HSE run on SnGe4STe2Se2 in No. 6 (remark: doubtful: it includes the strain energy of another functional's geometry) finished: mixing energy relative to SnGe4SSe4 and SnGe4STe4 in the R3m structure = 10.76 meV per atom
GGA-PBEsol run on Sn2Ge8S2TeSe7 in No. 6 finished: mixing energy relative to SnGe4SSe4 and SnGe4STe4 in the R3m structure = 4.767 meV per atom